According to rev-vdW-DF2, AlH3(N(CH3)3) adsorbed on Al/Rh-terminated RhAl(110) precovered with 5.9 Cl per nm² (surface cell area 1.01 nm²) (remark: the layer rearranges into a higher form than its reference, and a lower one may exist) has a r_max(Al–H), adsorbate-internal bonds of 1.86 Å.